formula, system, theory, remark, elevation gain of the departing fragment at 9.06 fs [Å], elevation gain of the departing fragment at 19.05 fs [Å], elevation gain of the departing fragment at 30.03 fs [Å], elevation gain of the departing fragment at 41.61 fs [Å], elevation gain of the departing fragment at 54.76 fs [Å], elevation gain of the departing fragment at 68.85 fs [Å]
"monoclinic-phase ZrO2 (-111), bare prior to replacing O with 2 F (10.5 per square nanometre)", "recoil ejection of ZrF from the surface, one trajectory at a recoil energy of 19.78 eV, collective outward-normal kick to ZrF including bridging ligands, 3 Zr-O, 4 Zr-F and 1 F-Zr surface bonds, Zr 4.33 Å below the highest atom, 1.33 nm² cell, 0 K, departing species defined as the kicked atoms and any ligands hanging on them, excluding any that split off", r2SCAN molecular dynamics, "may be off, as the trajectory didn't conserve energy well", 0.52, 1.04, 1.54, 2.01, 2.51, 3.01